BaCu2InS4 in I222 | PET-OMat-S (machine-learned potential) | lowest optical phonon at the zone centre (negative if imaginary) 37.55 cm⁻¹
Sc2YAl2N5 in R3m, +1.5% (0001) biaxial strain | r²SCAN | volume 11.0 Å³ per atom
Br2ICl in C2/m, -3% (001) biaxial strain | r²SCAN+D3(BJ) (remark: without LO-TO splitting) | highest zone-center phonon frequency 261 cm⁻¹
Cs3K2AuSb2 in R-3m | PBEsol | shear modulus (Hill average) 8.57 GPa | Young's modulus (Hill average) 21.90 GPa | elastic constant C11 31.49 GPa | elastic constant C12 11.33 GPa | elastic constant C13 5.24 GPa
YZr2N3 in P-3m1 | r²SCAN (remark: without LO-TO splitting) | highest zone-center phonon frequency 484 cm⁻¹
Hf3ZrGeSi in C2 | SG4 | volume 18.7 Å³ per atom
LiNbOsSi in F-43m | SevenNet-l3i5+D3(BJ) (machine-learned potential) | formation energy -0.44 eV per atom
Ge2SO3 in P21 | r²SCAN | mean electron effective mass 0.45 electron masses
CaBi2S4 in R-3m | rev-vdW-DF2 | hole mass (harmonic mean over directions) 0.579 m_e | shear modulus (Hill average) 23.70 GPa | Young's modulus (Hill average) 58.50 GPa | elastic constant C11 92.26 GPa | elastic constant C12 25.52 GPa
ZnZrN2 in I-42d | r²SCAN | calculated band gap 2.30 eV
CaAuF5 in P-1, -0.5% (001) biaxial strain | SevenNet-l3i5 (machine-learned potential) | volume 18.2 Å³ per atom
Rb2Sb2STe3 in P1 | r²SCAN+D3(BJ) | mean electron effective mass 0.69 electron masses